{"formula": "Al2InSb3", "sg": "P3m1, no. 156", "xc": "GW (G0W0 from LDA)", "calculated band gap [eV]": 1.05}
{"formula": "tungsten ditelluride (WTe2)", "case": "isolated sheet, +3% biaxial strain in its plane", "xc": "GGA-PBEsol", "electron affinity [eV]": 3.98}
{"formula": "B2 CoAl", "sg": "Pm-3m", "xc": "GGA-PBEsol", "bulk modulus B0 [GPa]": 194, "experiment": "bulk modulus 162 GPa (CsCl type)"}
{"formula": "BiCdClS2", "case": "isolated sheet", "xc": "HSE06@PBE", "calculated band gap [eV]": 2.15}
{"formula": "Co2FeNi", "sg": "Pmm2, no. 25", "case": "on the lattice of FeCo2Pd", "xc": "LDA (VWN)", "DOS within ~0.2 eV of EF [states/eV per atom]": 1.052, "⟨vF⟩ [10⁵ m/s]": 2.379, "spin polarization near the Fermi level [%]": -68.38, "maximum local spin moment [Bohr magnetons]": 2.577}
{"formula": "SiSn", "sg": "Imm2", "case": "+2% uniaxial strain along [100], other dimensions held", "xc": "GGA-PBEsol", "ΔE vs. the undeformed cell [meV atom⁻¹]": 3.674, "uniaxial stress (+ tensile, − compressive) [GPa]": 2.179}
{"formula": "Zn2SnGeO6", "sg": "R3", "xc": "SevenNet-l3i5 (machine-learned potential)", "frequency of the lowest Γ-point optical mode (negative values denote imaginary frequencies) [cm⁻¹]": 107.9}
{"formula": "CoNiSi4", "sg": "R-3m, no. 166", "xc": "PET-OMat-S (machine-learned potential)", "volume per atom [Å³ per atom]": 13.0}
{"formula": "NbSe4Te4W3", "sg": "Pm, no. 6", "xc": "PBE+D3(BJ)", "ΔEf [eV/atom]": -0.36}
{"formula": "S3SeW2", "sg": "Cm, no. 8", "case": "at 2 GPa", "xc": "GFN1-xTB (tight binding)", "volume per atom [Å³ per atom]": 16.8}
{"formula": "lutetium nickel borocarbide (LuNi2B2C)", "sg": "I4/mmm, no. 139", "case": "+3% biaxial strain in the (001) plane, other dimensions held", "xc": "GGA-PBEsol", "DOS within ~0.2 eV of EF [states/eV per atom]": 0.503, "ΔE vs. the undeformed cell [meV atom⁻¹]": 24.64, "avg. in-plane stress (+ = tension) [GPa]": 11.98}
{"formula": "HfNTi", "sg": "Cmmm, no. 65", "case": "-3% uniaxial strain along [010]", "xc": "GGA-PBEsol", "calculated band gap [eV]": 0.00}